According to r2SCAN+rVV10, a surface O atom (bonded to 2 La, and to Ta of the adsorbate; 0.2 Å above the adsorbate-free surface's top heavy atom) beside the adsorbed product of the step O-H* + TaCl5 → O-TaCl4* + HCl on hydroxylated hexagonal La2O3(0001) surface at a coverage of 10.0 OH nm⁻² (θ = 0.83 nm⁻²) (remark: one of several forms of this termination; the surface is metastable, as it has a lower form; the product may have lower forms) has a shortest bond length O-La of 2.69 Å, a longest bond length O-La of 2.73 Å and a bond length O-Ta (to the adsorbate) of 1.74 Å.